Simulation summary

orthorhombic LiSrCu in Pnma, orthorhombic; r2SCAN; spin polarization of the current (negative for minority spin) 0.00 %; minimum directional plasma frequency 3.33 eV; max. eigenvalue of the ω_p tensor 3.83 eV; resistivity–MFP product 22.2 10⁻¹⁶ Ω m²; resistivity times electron mean free path along the axis where the product is smallest 19.1 10⁻¹⁶ Ω m²; (ρλ)_max (worst axis) 24.9 10⁻¹⁶ Ω m²
tetragonal Hf2GeAs3 in P-4m2, tetragonal; r2SCAN; spin polarization of the current (negative for minority spin) 0.00 %; minimum directional plasma frequency 2.16 eV; max. eigenvalue of the ω_p tensor 4.68 eV; resistivity–MFP product 21.2 10⁻¹⁶ Ω m²; resistivity times electron mean free path along the axis where the product is smallest 16.5 10⁻¹⁶ Ω m²; (ρλ)_max (worst axis) 48.9 10⁻¹⁶ Ω m²